Computed values

Ti2Pd3NiGe3 (space group Amm2), +1.5% biaxial strain in the (001) plane; r²SCAN; a-axis length: 3.762 Å; b: 11.46 Å; unit cell dimension c: 6.421 Å; mass density: 8.297 g/cc; mean nearest-neighbor separation: 2.524 Å; minimum first-shell coordination distance d_min of Ge: 2.443 Å
Ba2YAgO4 (space group P4/mmm), at 5 GPa; HSE06+BSE; ground-state direct-exciton binding energy: 0.568 eV; n at 589 nm including e–h interaction: 2.238
ordered Sn0.2Si0.8 (space group I4_1/amd), on the lattice of GeSi4; TASK; calculated Eg (direct): 0.349 eV
Mg2CdSnO4 (space group Imm2); GGA-PBEsol; calculated Eg (direct): 1.704 eV
1T-PtS2 (space group P-3m1), +2.25% shear strain between [11-20] and [0001]; HSE06+D3; calculated Eg (direct): 1.625 eV; E_strained − E_unstrained: 0.657 meV atom⁻¹; τ: 0.520 GPa
PdPt3Si8 (space group Pm-3m); SevenNet-l3i5 (machine-learned potential); lowest Γ-point phonon frequency excluding acoustic modes (imaginary reported as negative): 93.32 cm^-1
Ca3Ag2Ga (space group P4/mmm); r²SCAN; electronic density of states near the Fermi level (within about 0.2 eV): 0.569 states/eV per atom; shear modulus (VRH average): 17.87 GPa; VRH-averaged elastic modulus E: 46.78 GPa; C13: 31.86 GPa; C44: 28.08 GPa; Voigt-Reuss-Hill Poisson ratio ν_VRH: 0.309
LaHfSbO6 (space group P312), -0.5% biaxial strain in the (11-20) plane; HSE; calculated E_gap: 5.24 eV
C2H8Cl2N4S2Zn (space group P-1); HSE06+D3 (remark: doubtful); electron effective mass: 4.95 m₀
ordered GaP0.5As0.5 (space group P3m1), on the lattice of In2PAs; GFN1-xTB (tight binding); lowest Γ-point phonon frequency excluding acoustic modes (imaginary reported as negative): 48.08 cm^-1
Zn4SSe3 (space group Pmn21); PET-MAD-S 1.6 (machine-learned potential); atomic volume: 22.0 Å³ per atom
Sn9Si2C (space group P3m1); GGA-PBEsol; enthalpy of formation: 0.37 eV atom⁻¹
ZrTi5N8 (space group Cmmm), on the lattice of ZrTi5O8; OFR2; electronic density of states near the Fermi level (within about 0.4 eV): 0.318 states/eV per atom
HgZn3STe3 (space group R3m); PBE0-1/3; calculated Eg (direct): 1.711 eV
BaMgAl3 (space group I-4m2); HISS; calculated E_gap: 0.00 eV
ZrSe2O6 (space group P-3m1), -3% biaxial strain in the (0001) plane; r²SCAN+D3(BJ); a-axis length: 5.393 Å; unit cell dimension c: 5.539 Å; mass density: 4.108 g/cc; mean nearest-neighbor separation: 1.720 Å; minimum first-shell coordination distance d_min of O: 1.679 Å; first-shell O bond distance (max.): 1.679 Å [experimental value: unstrained ZrSe2O6 (phase not stated): density 4.3 g/cm³]
IrNi3Ag6Al2 (space group P3m1); AM05; electronic density of states near the Fermi level (within about 0.4 eV): 0.630 states/eV per atom
Ba2Cd2Sb2O (space group I4/mmm); r²SCAN; atomic volume: 29.1 Å³ per atom
CuSiP2 (space group I-42d), -3.6% uniaxial strain along [100]; PET-OMAD-S (machine-learned potential); atomic volume: 17.4 Å³ per atom
MnPt3O6 (space group Cmmm); PBEsol+DMFT (remark: not the ground state); largest local d moment surviving at long times in the paramagnet: 4.855 μ_B; max. instantaneous d moment: 4.870 μ_B
ordered TiPdCuGa0.5Al0.25In0.25 (space group I-42m); GGA-PBEsol; atomic volume: 14.4 Å³ per atom
IrC4N2H4Br2 (space group Cmmm); SCAN+rVV10; atomic volume: 12.1 Å³ per atom
Sr2Lu2O5 (space group P4/mmm); HISS; electron effective mass: 0.39 m₀
monoclinic GaTe; r²SCAN; electron effective mass: 0.24 m₀
KGaBr6 (space group P1); r²SCAN; Debye temperature from elastic wave velocities: 88.67 K
In2Ga2Al2AsN5 (space group C2); PET-MAD-S 1.6 (machine-learned potential); shear modulus (VRH average): 73.78 GPa; VRH-averaged elastic modulus E: 189.6 GPa; Voigt-Reuss-Hill Poisson ratio ν_VRH: 0.285; empirically estimated Vickers hardness: 11.14 GPa; aggregate compressional wave velocity VP: 6.584 km/s; polycrystalline transverse sound velocity: 3.610 km/s
BaMgAg2V2O8 (space group P-3); r²SCAN; electron effective mass: 3.55 m₀
ordered NbW0.5Mo0.5 (space group P4/mmm); PET-OMat-S (machine-learned potential) (remark: without LO-TO splitting); highest optical phonon frequency at Γ: 253 cm^-1
IrRuNi4Al6 (space group I4mm); r²SCAN; atomic volume: 12.3 Å³ per atom
CoNiCu9Al (space group P3m1); GGA-PBEsol; electronic density of states near the Fermi level (within about 0.4 eV): 0.606 states/eV per atom; spin polarization near the Fermi level: -33.36 %; maximum atom-resolved spin moment: 1.264 μ_B
ordered BeCd0.5Zn0.5Se2 (space group I-42m); vdW-DF2; enthalpy of formation: -0.70 eV atom⁻¹
GdO2 (space group Fm-3m); HSE; net magnetic moment μ: 2.00 μB per atom